Simulation summary

At the r²SCAN+SOC level, Ti4HfCN4 in R3m (-2.25% biaxial strain in the (0001) plane) shows a near-Fermi-level density of states (DOS, window half-width ≈ 0.2 eV) of 0.346 states/eV per atom, a ΔE vs. the undeformed cell of 18.26 meV atom⁻¹ and an average in-plane stress (tensile positive) of -13.14 GPa.
At the rSCAN level, rhombohedral TiCrCSi in R3m, rhombohedral shows a near-Fermi-level density of states (DOS, window half-width ≈ 0.2 eV) of 0.921 states/eV per atom and a mean Fermi speed of 2.364 10⁵ m/s.
According to PBE, orthorhombic TiTaSiGe in Pmm2, orthorhombic (-1.6% equibiaxial strain in (010)) has a near-Fermi-level density of states (DOS, window half-width ≈ 0.2 eV) of 0.467 states/eV per atom.
According to LDA, tetragonal Fe$_5$PtNi$_4$ in P4/mmm, tetragonal (shear strain of +5.4% between the [100] and [001] directions) has a near-Fermi-level density of states (DOS, window half-width ≈ 0.2 eV) of 0.768 states/eV per atom, a near-E$_F$ spin polarization of -34.11 % and a maximum atom-resolved spin moment of 2.513 Bohr magnetons.